Simulation summary

| crystal | symmetry | system | theory | result |
|---|---|---|---|---|
| NaTlB$_{2}$S$_{6}$ | P1, triclinic | - | r²SCAN+rVV10 | mass per unit volume 3.62 g cm⁻³; E$_{compound}$ − E$_{competing}$ phases 14 meV atom⁻¹; atomisation energy per atom 4.04 eV atom⁻¹ |
| CsI2Br | R3m | - | at 0 K, r²SCAN+rVV10 | largest clamped electro-optic coefficient 6.58 pm/V; constant-strain EO figure of merit n³r in the most favorable direction 53.2 pm/V; highest ratio of constant-strain n³r to relative permittivity along the field 9.28 pm/V |
| NbS$_{2}$Br$_{2}$ | C2/m, monoclinic | - | an independent-particle absorption spectrum (r²SCAN+D4, shifted to HSE06's gap) | photon energy at which the absorption coefficient reaches 1 μm⁻¹ 2.86 eV; independent-particle electronic dielectric constant 5.93; calculated absorption onset relative to the band gap 0.49 eV |
| Cs2TlSbBr6 | Fm-3m | - | hybrid DFT (HSE06) | calculated electronic band gap 1.74 eV |
| PbHfO$_{3}$ | Ima2, orthorhombic | - | DFT (r2SCAN) | total magnetic moment per atom 0.00 μB/atom |
| LiTcN2 | P63/mmc | temperature: 300 | Boltzmann equation in PET-OMat, on a structure that the potential relaxed and DFT didn't | relative coherence contribution to the lattice thermal conductivity at 300 K (BTE, machine-learned potential) 1 %; relative contribution of four-phonon processes to the scattering of heat-carrying modes at 300 K, from the Boltzmann transport equation with a machine-learned potential 17 %; phonon mean-free-path at a normalised accumulated thermal conductivity of 0.5 at 300 K (Peierls–Boltzmann equation, ML interatomic potential) 21.3 nm |
| Lu$_{3}$FeN$_{4}$ | Pmmm, orthorhombic | - | DFT (r2SCAN) | V/N 12.2 Å^3/atom |
| Cs$_{2}$LiAlCl$_{6}$ | Fm$\bar{3}$m, cubic | - | hybrid DFT (HSE06) | V/N 26.1 Å^3/atom |
| Ti$_{4}$Mo$_{3}$Zn | P4mm, tetragonal | - | linear response in PBEsol | EPC constant λ 0.83 |
| BaPd$_{2}$Sn | P6$_{3}$/mmc, hexagonal | - | DFT (PBEsol) | intrinsic (phonon-limited) resistivity along the easy transport direction at 300 K 11.26 μΩ cm; resistivity anisotropy ρ$_{max}$/ρ$_{min}$ 13.28; Ziman resistivity ρ$_{e}$-ph at T = 77 K 3.53 μΩ cm; temperature coefficient of the phonon-limited resistivity at 300 K 0.34 % per K; Drude relaxation time at 300 K 10.2 fs; ħω_p (PBEsol) 5.44 eV |
| Hf$_{2}$Nb$_{3}$H$_{3}$ | P4/nmm, tetragonal | - | DFT (r2SCAN) | formation enthalpy -0.30 eV atom⁻¹ |
| YAgSe$_{2}$ | P2$_{1}$2$_{1}$2$_{1}$, orthorhombic | - | DFT (r2SCAN) | DOS effective mass of electrons m$_{de}$ 1.61 m_0; electron effective mass in the lightest direction 0.48 m_0; electron effective mass in the heaviest direction 3.56 m_0; interband spacing to the next-higher band at the electron band edge 0.02 eV; hole density-of-states effective mass 0.61 m_0; effective hole mass m$_{h}$* along the direction of smallest mass 0.47 m_0 |
| BeTiO$_{3}$ | R$\bar{3}$c, rhombohedral | - | hybrid DFT (HSE06) | total magnetic moment per atom 0.00 μB/atom |
| ordered SrMg$_{1.5}$Zn$_{0.5}$ | P6$_{3}$/mmc, hexagonal | - | DFT (r2SCAN) | V/N 28.5 Å^3/atom |
| SrLaTl$_{2}$As$_{3}$ | P2$_{1}$/m, monoclinic | - | HSE06 with spin-orbit coupling | energy gap E$_{g}$ from HSE06 with spin-orbit interaction 0.13 eV; E$_{inv}$ (HSE06, negative for inverted bands) -0.39 eV; topological gap (HSE06) 0.13 eV |
| Zn$_{3}$Te$_{2}$I$_{2}$ | P$\bar{4}$m2, tetragonal | - | r²SCAN+rVV10 | total magnetic moment per atom 0.00 μB/atom |